Computed values

## cadmium aluminum sulfide (#82), under an applied pressure of 4 GPa
PBEsol results
unit cell dimension a: 5.356 Å
c-axis lattice parameter: 9.939 Å
calculated density: 3.431 g/cm3
nearest-neighbor distance averaged over all atoms: 2.275 Å
measured: CdAl2S4 (I-4) at ambient pressure: a = 5.56, c = 10.3 Å; CdAl2S4 (defect chalcopyrite, I-4) at ambient pressure: density = 3.04 g/cm³ (298 K)

## ilmenite-type magnesium metastannate (#148), under uniaxial strain of -0.75% in the [0001] direction
PBEsol results
unit cell dimension a: 5.287 Å
c-axis lattice parameter: 13.99 Å
calculated density: 5.617 g/cm3
nearest-neighbor distance averaged over all atoms: 2.043 Å
d_min(Sn–first shell): 2.040 Å
longest Sn–neighbour distance in the first coordination sphere: 2.139 Å
measured: unstrained MgSnO3 (ilmenite, R-3): a = 5.25, c = 14.09 Å (X-ray diffraction)

## Ni₆BSi₂ (#189)
PBEsol results
unit cell dimension a: 6.079 Å
c-axis lattice parameter: 2.813 Å
calculated density: 7.730 g/cm3
nearest-neighbor distance averaged over all atoms: 2.214 Å
d_min(Si–first shell): 2.340 Å
longest Si–neighbour distance in the first coordination sphere: 2.349 Å
measured: a = 6.105, c = 2.895 Å (Fe2P type)

## Gd3ZrBi5 (P63/mcm)
PBE+U results
unit cell dimension a: 9.618 Å
c-axis lattice parameter: 6.516 Å

## GeAsSe, two-dimensional (2D) nanosheet, uniaxial strain ε_yy = -1%, y in-plane and ⊥ shortest lattice vector
PBE results
unit cell dimension a: 5.149 Å
cell length b: 10.27 Å
nearest-neighbor distance averaged over all atoms: 2.423 Å
out-of-plane distance between the outermost atoms: 3.426 Å
d_min(Ge–first shell): 2.388 Å
longest Ge–neighbour distance in the first coordination sphere: 2.511 Å

## nickel gallium antimonide Ni₂GaSb (#31), under uniaxial strain of +2.4% in the [001] direction
PBEsol results
unit cell dimension a: 3.632 Å
cell length b: 5.461 Å
c-axis lattice parameter: 6.007 Å
calculated density: 8.610 g/cm3
nearest-neighbor distance averaged over all atoms: 2.420 Å
d_min(Ni–first shell): 2.387 Å

## 1T-TiSe2 (P-3m1)
PBE+D3(BJ) results
unit cell dimension a: 3.482 Å
c-axis lattice parameter: 5.857 Å
calculated density: 5.559 g/cm3
nearest-neighbor distance averaged over all atoms: 2.541 Å
d_min(Se–first shell): 2.541 Å
longest Se–neighbour distance in the first coordination sphere: 2.541 Å
measured: a = 3.54 Å (CdI2 type), density = 5.26 g/cm³ (hexagonal)

## cadmium tin oxide CdSnO₂ (#129), under an applied pressure of 1.5 GPa
rVV10 results
unit cell dimension a: 4.070 Å
c-axis lattice parameter: 7.908 Å
calculated density: 6.671 g/cm3
nearest-neighbor distance averaged over all atoms: 2.249 Å
d_min(O–first shell): 2.230 Å
longest O–neighbour distance in the first coordination sphere: 2.306 Å

## ordered Sn₀.₄Si₀.₆C (#8), under uniaxial strain of -1.2% in the [010] direction
PBE results
unit cell dimension a: 10.88 Å
cell length b: 3.245 Å
c-axis lattice parameter: 8.110 Å
calculated density: 5.059 g/cm3
nearest-neighbor distance averaged over all atoms: 1.950 Å
d_min(C–first shell): 1.874 Å

## MgZn4O5 (I-4), -1% biaxial strain in the (001) plane
PBEsol results
unit cell dimension a: 7.136 Å
c-axis lattice parameter: 4.628 Å
calculated density: 5.156 g/cm3
nearest-neighbor distance averaged over all atoms: 1.967 Å
d_min(Zn–first shell): 1.970 Å
longest Zn–neighbour distance in the first coordination sphere: 1.975 Å

## In5Sb4Bi (R3m), +2.25% uniaxial strain along [0001]
PBEsol results
unit cell dimension a: 4.620 Å
c-axis lattice parameter: 58.01 Å
calculated density: 5.902 g/cm3
nearest-neighbor distance averaged over all atoms: 2.845 Å
d_min(Sb–first shell): 2.839 Å
longest Sb–neighbour distance in the first coordination sphere: 2.858 Å

## PdNiSi2 (P21/m), +0.75% biaxial strain in the (001) plane
PBEsol results
unit cell dimension a: 7.956 Å
cell length b: 3.427 Å
c-axis lattice parameter: 7.891 Å
calculated density: 6.861 g/cm3
nearest-neighbor distance averaged over all atoms: 2.341 Å
d_min(Si–first shell): 2.309 Å

## La2FeAlO6 (P4/mmm)
r²SCAN results
unit cell dimension a: 5.442 Å
c-axis lattice parameter: 3.862 Å
calculated density: 6.629 g/cm3
nearest-neighbor distance averaged over all atoms: 2.057 Å

## wurtzite zinc monoxide, +3% equibiaxial strain in (112̄0)
PBE results
unit cell dimension a: 3.338 Å
c-axis lattice parameter: 5.465 Å
calculated density: 5.286 g/cm3
nearest-neighbor distance averaged over all atoms: 2.021 Å
d_min(Zn–first shell): 2.021 Å
longest Zn–neighbour distance in the first coordination sphere: 2.038 Å
measured: unstrained ZnO (P63mc): a = 3.249 Å, density = 5.606 g/cm³ (bulk)

## ordered Zr₀.₅Ti₀.₅Si (#26), under uniaxial strain of +1% in the [001] direction
PBEsol results
unit cell dimension a: 3.687 Å
cell length b: 5.129 Å
c-axis lattice parameter: 6.807 Å
calculated density: 5.037 g/cm3
nearest-neighbor distance averaged over all atoms: 2.529 Å
d_min(Si–first shell): 2.418 Å

## FePt₂Ni₉ intermetallic (#123), under uniaxial strain of +2% in the [001] direction
PBE results
unit cell dimension a: 3.596 Å
c-axis lattice parameter: 11.05 Å
calculated density: 11.32 g/cm3
nearest-neighbor distance averaged over all atoms: 2.525 Å
d_min(Ni–first shell): 2.506 Å
longest Ni–neighbour distance in the first coordination sphere: 2.635 Å